Simulation summary

compound, system, theory, remark, result
clean C54-TiSi2(001), "surface Ti atom (bonded to 8 Si, and to I of the adsorbate; 0.1 Å above the adsorbate-free surface's top heavy atom; one of 2 alike) beside intact adsorbed HfI4, coverage 0.64 per nm²", RPBE ΔSCF on r2SCAN+rVV10 geometries, "its lab check passed, but had no case like this; the thin slab distorts; the surface is metastable, as it has a lower form", ΔBE(Ti 2p3/2) vs. the substrate peak 0.56 eV
clean TiN(100) surface, "surface Ti atom (bonded to 5 N, and to C of the adsorbate; level with the adsorbate-free surface's top heavy atom) beside intact adsorbed MeCHO, coverage 0.86 per nm²", r2SCAN ΔSCF on r2SCAN+rVV10 geometries, "its lab check passed, but had no case like this", "ΔBE(Ti 2p3/2) vs. the substrate peak 0.26 eV; Ti 2p3/2 CLS in the initial-state approximation, relative to the substrate peak 0.19 eV; Ti 2p3/2 XPS shift due to final-state effects, measured from the substrate's own peak 0.07 eV"